| compound | space group | functional | remark | energy of mixing from K3GaH6 and Na3GaH6 in the Fm-3m structure [meV/atom] |
|---|---|---|---|---|
| KNa2GaH6 | Fm-3m, cubic | DFT (r2SCAN) | doubtful: the cell and its end members may not have kept one structure | 124.5 |